Calculated properties

formula  system  method  remark  transition level above valence band of In0.5Ga0.5As (+3/+2) [eV]  transition level below conduction band of In0.5Ga0.5As (+3/+2) [eV]  transition level above valence band of amorphous Al2O3 (+3/+2) [eV]  transition level below conduction band of amorphous Al2O3 (+3/+2) [eV]
As vacancy near where Al₂O₃ meets the cation-terminated (001) face of In₀.₅Ga₀.₅As  1.9 Å into the In0.5Ga0.5As from interface 2, the lower cation-terminated (001) face of In0.5Ga0.5As against Al2O3, at a site bonded to 2 Ga + 2 In  HSE06  one site in one model; a metastable level; the defect moves or rebonds away from this site; this method missed its lab check  0.40  0.12  2.32  3.12